Simulation summary

We ran r²SCAN+rVV10 on C₆H₃N₅O₆ [Pca2₁, No. 29] and found that its mean Bader charge (C) is 0.53 e, its mean Bader charge (H) is 0.20 e, its mean Bader charge (O) is -0.49 e and its mean Bader charge (N) is -0.17 e.